Calculated properties

DFT-PBEsol predicts that CaPdH2 (space group P4/mmm, #123) has a ξ_0 (clean limit) of 4704 nm, a product λ⟨ω²⟩ of EPC constant and mean square phonon frequency of 1896 meV², a clean-limit London penetration depth of 38 nm and an Allen–Dynes logarithmic average frequency of 37.1 meV. DFT-HSE06 gives ordered K0.5Na0.5H (space group I4_1/amd, #141) a calculated smallest valence-to-conduction band separation at the same k-point of 4.77 eV. phonons alone in r2SCAN, at 300 K gives Th2GeAs (space group P4/mmm, #123) an electron MFP at 300 K from r²SCAN of 9.5 nm. r2SCAN+rVV10 predicts that ScB (space group P6_3/mmc, #194) has an E_form of -0.66 eV/atom. r2SCAN+rVV10 gives AgSbI4 (space group P2/m, #10) a net spin moment of 0.00 μ_B/atom. DFT-r2SCAN predicts that ZnSb2O6 (space group P-31m, #162) has a ρ of 6.43 g/cm³, an E_hull (compound itself excluded from the hull) of 79 meV atom⁻¹ and an E_coh per atom of 4.15 eV/atom. As measured, ZnSb2O6 (tetragonal, C4 type, P42/mnm) has a density of 6.75 g/cm³. r2SCAN+rVV10 predicts that AgGaI4 (space group I-4, #82) has a d_h of 0.0 pC/N, a largest shear component of the piezoelectric tensor d_ij of 24.8 pC/N and a maximum thickness-shear mode (TSM) coupling k² of 2.3 %. r2SCAN+rVV10 predicts that Li2CaIn (space group Fm-3m, #225) has a width of the photon-energy range with indefinite permittivity of 0.00 eV, a chroma C* of 2, a lightness L* of 73, an a* (+ red, − green) of -2, a b* component in CIE L*a*b* color space of 0.00 and a minimum plasma energy over polarizations of 4.20 eV.